KN3 (space group R-3m) by r2SCAN => formation energy per atom -0.17 eV atom⁻¹ [experiment: KN3 (I4/mcm): formation enthalpy = -1.4 kJ/mol (298 K)]
MoPt2 (space group I4/mmm) by rev-vdW-DF2 => average electron speed at the Fermi level 2.271 10⁵ m/s
RbKGaF5 (space group Pmmm) by PBEsol => bulk modulus K 25 GPa
ordered VSi0.75Ge0.25 (space group R3) by rMGGAC (remark: doubtful: the run may have ended in a false, metastable or unconverged electronic or spin state) => mean density of states in a window of roughly ±0.4 eV centred on EF 0.529 states/eV per atom
CsYSeTe (space group R3m) by MS-B86bl => calculated energy band gap 1.79 eV
BaCuGa2 (space group R-3m) by HSE06 (remark: doubtful: it includes the strain energy of another functional's geometry) => formation energy per atom -0.33 eV atom⁻¹
YGe2 (space group P6/mmm) by LDA (remark: without LO-TO splitting) => highest-frequency Γ mode without LO–TO splitting 208 cm⁻¹
YGaN2 (space group P-4m2) by PBEsol => lowest zone-centre optic mode frequency (negative when imaginary) 161.8 cm⁻¹, orientationally averaged electronic relative permittivity εr,∞ 7.180, zero-frequency electronic refractive index (directional average) 2.679
ZrIn6 (space group Fm-3m) by MACE-MPA-0 (machine-learned potential) => lowest zone-centre optic mode frequency (negative when imaginary) 33.67 cm⁻¹
Hg5Zn2Te7 (space group I-4m2) by r2SCAN (remark: without LO-TO splitting) => highest-frequency Γ mode without LO–TO splitting 174 cm⁻¹
V5Pd (space group Cmmm) by r2SCAN => distance from Pd to its farthest first-shell neighbor 3.000 Å
FeIr2Cd3 (space group P4/mmm) by HSE06 (remark: not the ground state) => calculated energy band gap 0.00 eV
ordered In0.5Al0.5Ge (space group P4/mmm), lattice parameters set to InAlSn2 values by WC => mean density of states in a window of roughly ±0.2 eV centred on EF 0.435 states/eV per atom, average electron speed at the Fermi level 9.115 10⁵ m/s
FeNi2Te4 (space group C2/m), +3% biaxial strain in the (001) plane by r2SCAN => mean density of states in a window of roughly ±0.2 eV centred on EF 0.706 states/eV per atom, elastic strain energy 16.72 meV per atom, mean in-plane stress σ∥ (positive = tensile) 4.226 GPa
rock-salt strontium oxide by r2SCAN => orientationally averaged electronic relative permittivity εr,∞ 3.516, zero-frequency electronic refractive index (directional average) 1.875, optical anisotropy Δn (ne − no) 0.000 [experiment: electronic permittivity = 3.2 (rock-salt), refractive index = 1.87 (at 589.3 nm, 293 K)]
NbRhNi2 (space group P4/mmm) by HSE06 => mean density of states in a window of roughly ±0.2 eV centred on EF 0.215 states/eV per atom, average electron speed at the Fermi level 4.125 10⁵ m/s, arithmetic mean of the Voigt and Reuss shear moduli 121.2 GPa, Hill Young's modulus EH 312.5 GPa, C11 380.7 GPa, C12 208.3 GPa